Simulation summary

r2SCAN meta-GGA predicts that IrBiSb in P21/c has a Vzz(Ir) of 16.4 ×10²¹ V/m², an Ir-site field-gradient asymmetry parameter of 0.56, a size of the Ir NMR quadrupolar coupling CQ of 323 MHz and an Ir NQR frequency ν_NQR (highest line) of 169 MHz.

r2SCAN meta-GGA predicts that Ag2AuZn2 in #12 has a Vzz(Au) of 3.28 ×10²¹ V/m², an Au-site field-gradient asymmetry parameter of 0.53, a size of the Au NMR quadrupolar coupling CQ of 43.4 MHz and an Au NQR frequency ν_NQR (highest line) of 22.7 MHz.

r2SCAN meta-GGA predicts that RbPtOsO6 in #74 has a Vzz(Os) of -16.6 ×10²¹ V/m² and an Os-site field-gradient asymmetry parameter of 0.65.

r2SCAN meta-GGA gives Ti3Ir2Sn3 in #189 a Vzz(Ir) of 0.19 ×10²¹ V/m² and an Ir-site field-gradient asymmetry parameter of 0.52.

r2SCAN meta-GGA gives AgHg2PO4 in #55 a Vzz(Hg) of -31.6 ×10²¹ V/m², a Hg-site field-gradient asymmetry parameter of 0.12, a size of the Hg NMR quadrupolar coupling CQ of 296 MHz and a Hg NQR frequency ν_NQR (highest line) of 148 MHz.

r2SCAN meta-GGA gives Ag3Au4Ga in I4/mmm a Vzz(Au) of -6.10 ×10²¹ V/m², an Au-site field-gradient asymmetry parameter of 0.86, a size of the Au NMR quadrupolar coupling CQ of 80.7 MHz and an Au NQR frequency ν_NQR (highest line) of 45.1 MHz.

r2SCAN meta-GGA gives SrPtSn3 in #107 a Vzz(Pt) of -6.41 ×10²¹ V/m² and a Pt-site field-gradient asymmetry parameter of 0.00.

r2SCAN meta-GGA predicts that Ba6PdPtAu2 in R3 has a Vzz(Pt) of -0.59 ×10²¹ V/m² and a Pt-site field-gradient asymmetry parameter of 0.00.